α-PbO was studied in HSE06+D3, where its calculated bandgap equals 1.76 eV. Experimentally, PbO (P4/nmm) has a band gap of 1.96 eV (α, direct).

Within HSE06+D3, defect chalcopyrite Al2CdTe4 is found to have a calculated bandgap of 2.47 eV.

AgTl2PS4 (C222) was studied in HSE06, where its calculated bandgap equals 2.07 eV.

Within r2SCAN+D4, β-ZrNBr is found to have a calculated bandgap of 1.76 eV.

Be2CuO2F (Cmc2_1) was studied in DD-r2SCANH with spin-orbit coupling, where its calculated bandgap equals 3.94 eV.

Within HSE06, ThNH (F-43m) is found to have a calculated bandgap of 3.41 eV.

cubic perovskite SrCsF3 was studied in HSE06, where its calculated bandgap equals 8.39 eV.

Pd2Rb (Fd-3m) was studied in r2SCAN+rVV10, where its calculated bandgap equals 0.00 eV.